Computed values

crystal & space group & case & method & result \\
\hline
SrZnAsP & Imm2 & - & r2SCAN & ΔH_f -0.84 eV atom⁻¹ \\
RaPbBr4 (radium lead bromide) & No. 123 & - & HSE06 & computed minimum direct band gap 3.67 eV \\
PbSn(CN2)2 & No. 26 & - & r²SCAN+rVV10 & volumetric mass density 5.55 g/cm³; decomposition energy (negative if stable) 85 meV/atom; cohesion energy 5.08 eV atom⁻¹ \\
Cu2ZnSnSe4 & Pmm2 & temperature: 600, doping: 20 & a constant relaxation time in r²SCAN with spin-orbit coupling & Seebeck coefficient at 600 K and an electron concentration of 10²⁰ cm⁻³ in the constant relaxation time approximation -122 μV K⁻¹; Seebeck coefficient at 600 K and a hole concentration of 10²⁰ cm⁻³ in the constant relaxation time approximation 149 μV K⁻¹ \\